We ran DFT-r2SCAN on 1T-LiTiS2 (P-3m1) and found that its modulus of elasticity in shear is 47.5 GPa and its Young's modulus of elasticity is 113 GPa.